First-principles data

DFT-r2SCAN predicts that Pt3Hg2Bi2 [Cmcm] has a theoretical density of 13.84 g/cm³, an E_hull (compound itself excluded from the hull) of 170 meV per atom, an E_coh per atom of 3.26 eV atom⁻¹ and a density of states at the Fermi level of 0.46 per eV per atom.